Task: estimate the r2SCAN+rVV10 result for the reaction Si-H + H2S → Si-SH + H2 of one molecule with one Si-H bond in hydrogenated amorphous silicon carbide (SiC:H) with 42% H (modelled as Si40C44H60) (at one 1.51 Å bond picked as typical, with the attacked Si bonded to 1 H and 3 C, and the leaving H to 1 Si) (remark: barely checked against measurements; the glass is a bond-switching model; probably about 0.2 eV too low, to judge by coupled cluster on molecules).
Answer: transition-state energy (relative to the free gas and the empty glass) 2.60 eV and activation barrier (from the molecule's lowest state beside the bond) 2.49 eV

Task: estimate the r2SCAN+rVV10 result for the reaction Te-O + H2O → Te-OH + H-O of one molecule with one Te-O bond in TeO₂ in non-crystalline form (for one representative 2.02 Å Te–O bond, attacked Te coordinated by 4 O, leaving O by 2 Te, Te–O–Te angle 119°) (remark: barely checked against measurements; a learned potential made the glass; probably about 0.2 eV too low, to judge by coupled cluster on molecules; the attacked bond doesn't fully break).
Answer: transition-state energy (relative to the free gas and the empty glass) 0.87 eV and activation barrier (from the molecule's lowest state beside the bond) 0.83 eV

Q: What does r2SCAN+rVV10 give for the reaction Hf-O + H2 → Hf-H + H-O of one molecule with one Hf-O bond in Hf₂Si₂O₅N₂ in non-crystalline form (single typical site: bond length 2.11 Å, Hf under attack with 4 O and 2 N neighbors, departing O with 1 Si and 2 Hf neighbors at 97° and 100° to the bond) (remark: barely checked against measurements; a learned potential made the glass; other bonds change too; probably about 0.2 eV too low, to judge by coupled cluster on molecules; the search is unsure in glasses with a metal)?
A: The transition-state energy (relative to the free gas and the empty glass) is 2.55 eV.

Task: estimate the r2SCAN on r2SCAN+rVV10 geometries result for the reaction As-Se + H2 → As-H + H-Se of one molecule with one As-Se bond in As₂Se₃ in non-crystalline form (single reaction site picked for a low TS: breaking bond 2.67 Å, first shell of attacked As 3 Se, first shell of leaving Se 2 As, angle at leaving atom 108°) (remark: barely checked against measurements; a learned potential made the glass; probably about 0.2 eV too low, to judge by coupled cluster on molecules).
Answer: transition-state energy (relative to the free gas and the empty glass) 1.27 eV and activation barrier (from the molecule's lowest state beside the bond) 0.88 eV